DFT results

Crystal	Space group	Case	Theory	Remark	Highest phonon wavenumber at q = 0 (without LO–TO splitting) [1/cm]
monoclinic ZrHfS₃Se	Pm	-	LDA	without LO-TO splitting	324
CsSnF2Br	Cm	+0.75% uniaxial strain along [010]	PBEsol	without LO-TO splitting	390